Computed values

Task: estimate the HSE06 (partly with r²SCAN force constants) + T-matrix and Boltzmann transport result for a Li interstitial defect (Liᵢ) in monoclinic HfO₂ (charge +1, no free-carrier scattering, 1e20 defects/cm³) (remark: the same calculation in r2SCAN missed its lab check on dopants that give free carriers; the defect's scattering is probably a little low; the host's anharmonic force constants fit less well than usual; rough, as an atom is too loosely held to be harmonic).
Answer: average defect scattering rate of 1.5 THz phonons from the force-constant difference alone 0.81 ns⁻¹, average defect scattering rate of 2 THz phonons from the force-constant difference alone 3.1 ns⁻¹, average defect scattering rate of 3 THz phonons from the force-constant difference alone 31 ns⁻¹, average defect scattering rate of 4 THz phonons from the force-constant difference alone 34 ns⁻¹, average defect scattering rate of 6 THz phonons from the force-constant difference alone 60 ns⁻¹ and average defect scattering rate of 8 THz phonons from the force-constant difference alone 62 ns⁻¹

Task: estimate the r²SCAN + T-matrix and Boltzmann transport result for a substitutional W impurity at the Si site (WSi) in 4H-SiC (4H polytype, quasi-cubic (k) Si site, charge +2, no free-carrier scattering, 1e20 defects/cm³) (remark: this method missed its lab check on dopants that give free carriers; the defect's scattering is probably a little low).
Answer: average defect scattering rate of 2 THz phonons from the force-constant difference alone 0.18 ns⁻¹, average defect scattering rate of 3 THz phonons from the force-constant difference alone 0.90 ns⁻¹, average defect scattering rate of 4 THz phonons from the force-constant difference alone 2.9 ns⁻¹, average defect scattering rate of 6 THz phonons from the force-constant difference alone 16 ns⁻¹, average defect scattering rate of 8 THz phonons from the force-constant difference alone 55 ns⁻¹ and average defect scattering rate of 12 THz phonons from the force-constant difference alone 45 ns⁻¹

Q: What does r²SCAN + T-matrix and Boltzmann transport give for a Li interstitial defect (Liᵢ) in zinc-blende BAs (charge +1, no free-carrier scattering, 1e20 defects/cm³) (remark: this method missed its lab check on dopants that give free carriers)?
A: The average defect scattering rate of 1.5 THz phonons from the force-constant difference alone is 0.028 ns⁻¹, the average defect scattering rate of 2 THz phonons from the force-constant difference alone is 0.097 ns⁻¹, the average defect scattering rate of 3 THz phonons from the force-constant difference alone is 0.65 ns⁻¹, the average defect scattering rate of 4 THz phonons from the force-constant difference alone is 4.3 ns⁻¹, the average defect scattering rate of 6 THz phonons from the force-constant difference alone is 32 ns⁻¹ and the average defect scattering rate of 8 THz phonons from the force-constant difference alone is 29 ns⁻¹.

Task: estimate the PBEsol (partly with r²SCAN force constants) + T-matrix and Boltzmann transport result for a substitutional B impurity at the Ga site (BGa) in beta-Ga₂O₃ (tetrahedral Ga site, neutral, B relaxed off the site, 1e20 defects/cm³) (remark: the same calculation in r2SCAN missed its lab check; the longest shear waves are probably too slow).
Answer: average defect scattering rate of 1 THz phonons from the force-constant difference alone 0.41 ns⁻¹

Task: estimate the PBEsol (partly with r²SCAN force constants) + T-matrix and Boltzmann transport result for a substitutional Ge impurity at the Al site (GeAl) in α-Al₂O₃ (charge -1, no free-carrier scattering, 1e20 defects/cm³) (remark: the same calculation in r2SCAN missed its lab check on dopants that give free carriers; the defect's scattering is probably a little low).
Answer: average defect scattering rate of 2 THz phonons from the force-constant difference alone 0.65 ns⁻¹, average defect scattering rate of 3 THz phonons from the force-constant difference alone 3.6 ns⁻¹, average defect scattering rate of 4 THz phonons from the force-constant difference alone 15 ns⁻¹, average defect scattering rate of 6 THz phonons from the force-constant difference alone 140 ns⁻¹, average defect scattering rate of 8 THz phonons from the force-constant difference alone 140 ns⁻¹ and average defect scattering rate of 12 THz phonons from the force-constant difference alone 180 ns⁻¹

Q: What does PBEsol (partly with r²SCAN force constants) + T-matrix and Boltzmann transport give for interstitial B in zinc-blende GeSi (space group F-43m) (ordered model, charge +1, no free-carrier scattering, 1e20 defects/cm³) (remark: the same calculation in r2SCAN missed its lab check on dopants that give free carriers; from a small supercell, whose images affect the defect strongly; the real, disordered material conducts heat much less well)?
A: The average defect scattering rate of 0.5 THz phonons from the force-constant difference alone is 0.0023 ns⁻¹, the average defect scattering rate of 1 THz phonons from the force-constant difference alone is 0.055 ns⁻¹, the average defect scattering rate of 1.5 THz phonons from the force-constant difference alone is 0.46 ns⁻¹, the average defect scattering rate of 2 THz phonons from the force-constant difference alone is 4.6 ns⁻¹, the average defect scattering rate of 3 THz phonons from the force-constant difference alone is 62 ns⁻¹ and the average defect scattering rate of 4 THz phonons from the force-constant difference alone is 87 ns⁻¹.

Q: What does HSE06 (partly with r²SCAN force constants) + T-matrix and Boltzmann transport give for a substitutional Y impurity at the B site (YB) in zinc-blende BP (space group F4̄3m, cubic) (neutral, Y relaxed off the site, 1e20 defects/cm³) (remark: the same calculation in r2SCAN missed its lab check; from a small supercell, whose images affect the defect strongly)?
A: The average defect scattering rate of 1.5 THz phonons from the force-constant difference alone is 0.24 ns⁻¹, the average defect scattering rate of 2 THz phonons from the force-constant difference alone is 0.85 ns⁻¹, the average defect scattering rate of 3 THz phonons from the force-constant difference alone is 24 ns⁻¹, the average defect scattering rate of 4 THz phonons from the force-constant difference alone is 35 ns⁻¹, the average defect scattering rate of 6 THz phonons from the force-constant difference alone is 130 ns⁻¹ and the average defect scattering rate of 8 THz phonons from the force-constant difference alone is 150 ns⁻¹.

Task: estimate the r²SCAN + T-matrix and Boltzmann transport result for a N interstitial defect (Nᵢ) in cubic diamond (C) (neutral, 1 unpaired electron, 1e20 defects/cm³) (remark: this method missed its lab check; leaves out scattering by the defect's spin or reorientation).
Answer: average defect scattering rate of 4 THz phonons from the force-constant difference alone 0.16 ns⁻¹, average defect scattering rate of 6 THz phonons from the force-constant difference alone 0.90 ns⁻¹, average defect scattering rate of 8 THz phonons from the force-constant difference alone 3.3 ns⁻¹, average defect scattering rate of 12 THz phonons from the force-constant difference alone 28 ns⁻¹, average defect scattering rate of 16 THz phonons from the force-constant difference alone 110 ns⁻¹ and average defect scattering rate of 24 THz phonons from the force-constant difference alone 84 ns⁻¹

Q: What does r²SCAN + T-matrix and Boltzmann transport give for a substitutional In impurity at the Al site (InAl) in AlAs (aluminum arsenide) (neutral, 1e20 defects/cm³) (remark: this method missed its lab check)?
A: The average defect scattering rate of 0.5 THz phonons from the force-constant difference alone is 0.0011 ns⁻¹, the average defect scattering rate of 1 THz phonons from the force-constant difference alone is 0.022 ns⁻¹, the average defect scattering rate of 1.5 THz phonons from the force-constant difference alone is 0.20 ns⁻¹, the average defect scattering rate of 2 THz phonons from the force-constant difference alone is 1.8 ns⁻¹, the average defect scattering rate of 3 THz phonons from the force-constant difference alone is 29 ns⁻¹ and the average defect scattering rate of 4 THz phonons from the force-constant difference alone is 12 ns⁻¹.

Q: What does PBEsol (partly with r²SCAN force constants) + T-matrix and Boltzmann transport give for V on Ge's site in diamond-cubic Ge (space group Fd-3m) (charge -1, 2 unpaired electrons, no free-carrier scattering, 1e20 defects/cm³) (remark: the same calculation in r2SCAN missed its lab check on dopants that give free carriers; leaves out scattering by the defect's spin or reorientation; from a small supercell, whose images affect the defect strongly; the host's gap nearly or wholly closes in this functional)?
A: The average defect scattering rate of 0.5 THz phonons from the force-constant difference alone is 0.13 ns⁻¹, the average defect scattering rate of 1 THz phonons from the force-constant difference alone is 3.0 ns⁻¹, the average defect scattering rate of 1.5 THz phonons from the force-constant difference alone is 61 ns⁻¹, the average defect scattering rate of 2 THz phonons from the force-constant difference alone is 120 ns⁻¹, the average defect scattering rate of 3 THz phonons from the force-constant difference alone is 65 ns⁻¹ and the average defect scattering rate of 4 THz phonons from the force-constant difference alone is 5.0 ns⁻¹.

Q: What does r²SCAN + T-matrix and Boltzmann transport give for a substitutional P impurity at the Be site (PBe) in wurtzite BeO (charge +3, no free-carrier scattering, 1e20 defects/cm³) (remark: this method missed its lab check on dopants that give free carriers; the defect's scattering is probably a little low)?
A: The average defect scattering rate of 3 THz phonons from the force-constant difference alone is 0.60 ns⁻¹, the average defect scattering rate of 4 THz phonons from the force-constant difference alone is 2.1 ns⁻¹, the average defect scattering rate of 6 THz phonons from the force-constant difference alone is 15 ns⁻¹, the average defect scattering rate of 8 THz phonons from the force-constant difference alone is 130 ns⁻¹, the average defect scattering rate of 12 THz phonons from the force-constant difference alone is 190 ns⁻¹ and the average defect scattering rate of 16 THz phonons from the force-constant difference alone is 200 ns⁻¹.

Q: What does HSE06 (partly with r²SCAN force constants) + T-matrix and Boltzmann transport give for a substitutional Sc impurity at the Sn site (ScSn) in rutile SnO₂ (charge -1, no free-carrier scattering, 1e20 defects/cm³) (remark: the same calculation in r2SCAN missed its lab check on dopants that give free carriers; the defect's scattering is probably a little low)?
A: The average defect scattering rate of 1.5 THz phonons from the force-constant difference alone is 0.081 ns⁻¹, the average defect scattering rate of 2 THz phonons from the force-constant difference alone is 0.33 ns⁻¹, the average defect scattering rate of 3 THz phonons from the force-constant difference alone is 10 ns⁻¹, the average defect scattering rate of 4 THz phonons from the force-constant difference alone is 17 ns⁻¹, the average defect scattering rate of 6 THz phonons from the force-constant difference alone is 20 ns⁻¹ and the average defect scattering rate of 8 THz phonons from the force-constant difference alone is 36 ns⁻¹.

Q: What does HSE06 (partly with r²SCAN force constants) + T-matrix and Boltzmann transport give for a substitutional Ge impurity at the Zn site (GeZn) in ZnO (zinc oxide) (charge +2, no free-carrier scattering, 1e20 defects/cm³) (remark: the same calculation in r2SCAN missed its lab check on dopants that give free carriers; the defect's scattering is probably a little low)?
A: The average defect scattering rate of 1.5 THz phonons from the force-constant difference alone is 0.98 ns⁻¹, the average defect scattering rate of 2 THz phonons from the force-constant difference alone is 3.4 ns⁻¹, the average defect scattering rate of 3 THz phonons from the force-constant difference alone is 44 ns⁻¹ and the average defect scattering rate of 4 THz phonons from the force-constant difference alone is 60 ns⁻¹.

Task: estimate the PBEsol (partly with r²SCAN force constants) + T-matrix and Boltzmann transport result for a substitutional O impurity at the N site (ON) in β-Si₃N₄ (2c (on the threefold axis) N site, charge +1, no free-carrier scattering, 1e20 defects/cm³) (remark: the same calculation in r2SCAN missed its lab check on dopants that give free carriers; the defect's scattering is probably a little low; this method makes the pure crystal's conductivity far too high).
Answer: average defect scattering rate of 2 THz phonons from the force-constant difference alone 0.032 ns⁻¹, average defect scattering rate of 3 THz phonons from the force-constant difference alone 0.40 ns⁻¹, average defect scattering rate of 4 THz phonons from the force-constant difference alone 0.37 ns⁻¹, average defect scattering rate of 6 THz phonons from the force-constant difference alone 4.5 ns⁻¹, average defect scattering rate of 8 THz phonons from the force-constant difference alone 14 ns⁻¹ and average defect scattering rate of 12 THz phonons from the force-constant difference alone 21 ns⁻¹

Q: What does HSE06 (partly with r²SCAN force constants) + T-matrix and Boltzmann transport give for Ba on Al's site in wurtzite AlN (space group P63mc) (charge -1, no free-carrier scattering, 1e20 defects/cm³) (remark: the same calculation in r2SCAN missed its lab check on dopants that give free carriers; the defect's scattering is probably a little low; from a small supercell, whose images affect the defect strongly)?
A: The average defect scattering rate of 2 THz phonons from the force-constant difference alone is 1.9 ns⁻¹, the average defect scattering rate of 3 THz phonons from the force-constant difference alone is 18 ns⁻¹, the average defect scattering rate of 4 THz phonons from the force-constant difference alone is 180 ns⁻¹, the average defect scattering rate of 6 THz phonons from the force-constant difference alone is 180 ns⁻¹, the average defect scattering rate of 8 THz phonons from the force-constant difference alone is 130 ns⁻¹ and the average defect scattering rate of 12 THz phonons from the force-constant difference alone is 78 ns⁻¹.

Task: estimate the r²SCAN + T-matrix and Boltzmann transport result for a substitutional Mo impurity at the B site (MoB) in c-BN (charge +1, 2 unpaired electrons, no free-carrier scattering, 1e20 defects/cm³) (remark: this method missed its lab check on dopants that give free carriers; the defect's scattering is probably a little low; leaves out scattering by the defect's spin or reorientation).
Answer: average defect scattering rate of 3 THz phonons from the force-constant difference alone 0.54 ns⁻¹, average defect scattering rate of 4 THz phonons from the force-constant difference alone 1.9 ns⁻¹, average defect scattering rate of 6 THz phonons from the force-constant difference alone 16 ns⁻¹, average defect scattering rate of 8 THz phonons from the force-constant difference alone 130 ns⁻¹, average defect scattering rate of 12 THz phonons from the force-constant difference alone 190 ns⁻¹ and average defect scattering rate of 16 THz phonons from the force-constant difference alone 120 ns⁻¹